Q: What does HSE06-D3(BJ)//r²SCAN+rVV10 give for the etch step (*Si)2(*SiCl)GeCl → the surface without it + GeCl2(g) (GeCl2 leaving, with its neighbour's Cl) on Si0.5Ge0.5(100)-(2×1), with one Cl on each dimer atom (initial Ge site coordination: 1 Cl at 2.16 Å + 3 Si at 2.40/2.41/2.46 Å, A_cell = 1.22 nm²) (remark: not checked against measurements; one random arrangement of the alloy)?
A: The ΔE_rxn (separated products, best site found) is 5.26 eV.

Q: What does HSE06 hybrid DFT give for Ge substituting for Se in free-standing monolayer 2H-MoSe2 (remark: such sites, shapes and spins missed their lab check)?
A: The total magnetic moment (spin only) in charge state +1 is 1 μB, the distance from Ge to the nearest Mo atom, charge state q = +1 is 2.80 Å, the Ge Bader charge, charge state +1 is 0.27 e, the total magnetic moment (spin only) in charge state 0 is 0.0 μB, the distance from Ge to the nearest Mo atom, charge state q = 0 is 2.43 Å and the Ge Bader charge, charge state 0 is 0.14 e.

Q: What does RPBE + Boltzmann transport with electron-phonon scattering give for intermetallic Li2CdSn (Fm-3m, #225) (remark: the same calculation in r2SCAN missed its lab check on Hall coefficients for a constant mean free path; the lattice has imaginary phonons at 295 K in one or more functionals; may not be converged)?
A: The weak-field ordinary Hall coefficient at 295 K is -0.013 ×10⁻¹⁰ m³/C.

Q: What does transition-state theory on HSE06-D3(BJ)//r²SCAN+rVV10 give for the reaction O-H* + Hf(OiPr)4 → O-Hf(OiPr)3* + iPrOH (Hf(OiPr)4 = tetraisopropoxohafnium) on a-TiO2 (4.1 OH/nm²) (at a gas pressure of 10 Pa, in a 1.46 nm² simulation cell) (remark: not checked against measurements; includes a surface proton's move; one patch of a glass that a learned potential made; the path is probably at a poor site)?
A: The k_B T² d ln k_des/dT for the gaseous product at 250 °C is 0.90 eV and the 250 °C desorption rate constant of the gaseous product, as log10(k/s⁻¹) is 9.2.

Q: What does r2SCAN meta-GGA give for tetragonal (P42/nmc) Hf0.5Zr0.5O2 with Sn on 6.25% of the cation sites (stress-free, one quasi-random Hf15Zr15Sn2O64 cell) (remark: the same calculation in r2SCAN+rVV10 missed its lab check; the tetragonal cell is distorted, and is tetragonal only on average; functionals disagree widely)?
A: The average clamped static dielectric constant is 38.3, the lowest principal static dielectric constant at constant strain is 18.2, the intermediate principal value of the clamped static dielectric tensor is 44.3 and the largest principal static dielectric constant at fixed strain is 52.5.

Task: estimate the r²SCAN+rVV10 result for a free-standing ZrO2 slab (parent phase: antipolar orthorhombic Pbca, orientation: (100), cation layers: 6) (indexed with a = 10.1 Å, b = 5.3 Å, c = 5.1 Å, 1 × (O → NH) per 27 Å² on each surface) (remark: the same calculation in HSE06 missed its lab check; sensitive to the arrangement of H; the k-mesh can miss a band edge).
Answer: ionization energy (IE) from the bulk VBM to the mean vacuum level of the two faces 6.93 eV

Task: estimate the ωB97M-V/SMD//B3LYP-D4 with no outer waters result for the complexation of aqueous [MoO2F2(H2O)2] by HF to form [MoOF3(OH)(H2O)] with loss of H2O (remark: not checked against measurements, and ωB97M-V/SMD's mean absolute error on binding constants is 8.1 log units).
Answer: common logarithm of the reaction equilibrium constant at 25 °C -3.0 and standard Gibbs free energy change for the reaction at 25 °C 17.0 kJ mol⁻¹

Task: estimate the HSEsol result for interstitial F next to interstitial H in bixbyite In2O3 (Ia-3) (in its lowest form at each charge) (remark: not checked against measurements).
Answer: (+1/0) thermodynamic transition level above the valence band edge 0.27 eV, shift per unit pressure of the (+1/0) defect level measured from the valence band edge, E_T − E_V -4 meV/GPa and pressure derivative of the (+1/0) level depth below the conduction-band minimum 39 meV/GPa

Q: What does r2SCAN meta-GGA give for an O vacancy filled by one H in amorphous Ga2O3 (q = 0, H–Ga = 1.67 and 1.97 Å, nearest O at 2.50 Å from H) (remark: a learned potential made the glass)?
A: The Bader charge of H is -0.45 e.

Task: estimate the PBE0-D3(BJ) on r²SCAN+rVV10 geometries result for the reaction Si-CH3 + H2O → Si-OH + CH4 of one molecule with one Si-CH3 bond in amorphous SiC:H with a hydrogen content of 42 at.% (simulation cell Si40C44H60) (at a representative 1.89 Å Si–C bond, with the attacked Si coordinated by 4 C, and the leaving C by 3 H and 1 Si at 104°, 109° and 122° to that bond) (remark: not checked against measurements; the glass is a bond-switching model).
Answer: energy of the molecular precursor state relative to the gas-phase molecule plus the empty glass -0.37 eV

Task: estimate the scalar-relativistic CCSD(T) result for the Ne + Sb system (two neutral atoms in free space) (head-on approach along the lowest potential curve found, at the stated c.m. energy) (remark: not checked against measurements).
Answer: turning-point distance for a collision energy of 1000 eV 0.500 Å and turning-point distance for a collision energy of 3000 eV 0.331 Å

Q: What does LAK on r²SCAN geometries give for an O atom (bonded to 4 In; 3.97 Å from the defect) at interstitial H (charge +1; as a hydroxyl; nearest metals Ga at 2.4 Å, In at 2.7 Å, Ga at 2.8 Å, Zn at 2.9 Å and In at 3.5 Å) in low-density a-InGaZnO4 (ρ = 5.53 g/cm³) (remark: such values missed their lab check; a learned potential made the glass)?
A: The ¹⁷O quadrupole coupling constant (C_Q) is 2.01 MHz.